Computed values

Crystal & System & Theory & Remark & Segregation energy at the most stable site, relative to a substitutional site in bulk RuAl (negative = favorable segregation) [eV] \\
\hline
Mo substituting for Al at the Σ3 (111)[1-10] symmetric tilt grain boundary in CsCl-type RuAl & one solute atom per 0.62 nm² & DFT (r2SCAN) & not checked against measurements & 0.51 \\